{"formula": "tetragonal LiBS2 (lithium metathioborate)", "sg": "I-42d", "xc": "r2SCAN, averaged at 300 K, over all directions", "avg. mh* [m0]": 0.55}
{"formula": "zinc silicate-II", "xc": "r2SCAN+rVV10, averaged at 300 K", "avg. mh* [m0]": 5.09}
{"formula": "tetragonal Mg27Cd8SnTe36", "sg": "P-4m2", "xc": "r2SCAN, without spin-orbit coupling, averaged at 300 K, over all directions", "avg. mh* [m0]": 1.56}
{"formula": "monoclinic TlGa2(BO3)3", "sg": "C2/c", "xc": "r2SCAN+rVV10, averaged at 300 K", "avg. mh* [m0]": 3.47}